La3YGe2I4 in Pm, No. 6; PBE+D3(BJ) (remark: doubtful: the gap is so narrow that the bands may be inverted); harmonic mean of the directional hole effective masses: 0.709 m_e